At the r²SCAN+rVV10 level, CaTh2S3 (I4/mmm, tetragonal) shows a computed electronic band gap of 0.0 eV.

At the HSE06 level, K3TlF4 (I4/mmm, tetragonal) shows a formation energy from the elements of -2.5 eV atom⁻¹.

At the PET-OMAD, Reuss's bound at 300 K (on a structure that the potential relaxed and DFT didn't) level, K2CdSnS4 (P2/m, monoclinic) shows a MLFF Reuss bound on the bulk modulus at T = 300 K of 41 GPa.

At the PBEsol level, Pa7Fe (Cmcm) shows a cell volume per atom of 22 Å3/atom.

According to r²SCAN with independent particles and HSE06's gap, rhombohedral GeSe has a photovoltaic efficiency limit for an absorber thickness of 100 nm of 17.2 %.

At the r2SCAN level, Ca2GaGeN (P21/m) (remark: without LO-TO splitting) shows a highest-frequency Γ mode without LO–TO splitting of 661 cm-1.

According to G0W0 with the Bethe-Salpeter equation (from r²SCAN), beta-SeO2 (remark: estimated for the indirect exciton, with the direct one at 5.04 eV) has a computed G0W0+BSE optical gap of 4.79 eV.

According to r²SCAN+D4, P2SBr2 (P2/c, monoclinic) has a theoretical density of 2.58 g cm⁻³ and an E_compound − E_competing phases of 51 meV/atom.

According to r2SCAN, NaBeBN2 (Fmmm, orthorhombic) has a static relative permittivity of 8.

At the DD-RSH-CAM with spin-orbit coupling level, AgCdTeI (R3m, rhombohedral) shows a computed electronic band gap of 2.2 eV.

At the PBE, of the electrons alone level, LaSBr (Pmn21, orthorhombic) shows a real part of the refractive index of 2.284 and a Δn of 0.140.

According to r²SCAN with independent particles and HSE06's gap, at long wavelengths, YSBr (Pmmn) has an independent-particle birefringence Δn in the long-wavelength limit of 0.105 and a static refractive index in the independent-particle approximation of 2.04.